Computed values

At the LDA level, polar orthorhombic (Pca21) Hf0.5Zr0.5O2 with La on 9.38% of the cation sites and V on 9.38% of the cation sites (stress-free, one quasi-random Hf13Zr13La3V3O64 cell, single domain, axis 1 the long one and 3 along the polarization as counted from fluorite) (remark: not checked against measurements) shows a piezoelectric stress coefficient e31 of -3.34 C m⁻², a piezoelectric stress coefficient e32 of -2.55 C m⁻², a piezoelectric stress coefficient e15 of -0.40 C m⁻² and a piezoelectric stress coefficient e24 of 0.99 C m⁻².